{"compound": "GaIn₂Mg₅", "space_group": "#139", "system": "(100) face, 11.1 Å film", "method": "SOGGA", "theoretical VBM–CBM gap [eV]": 0.0}
{"compound": "Ag₂Cr₂S₆Sb", "space_group": "#12", "system": "(010) face, 10.7 Å film", "method": "HISS", "theoretical VBM–CBM gap [eV]": 1.0}